Computed values

(100)-oriented monoclinic SrTeO3·H2O surface (P21/c, no. 14), terminated by H over O | r2SCAN+rVV10 | tensile surface stress averaged over directions: 0.4 N/m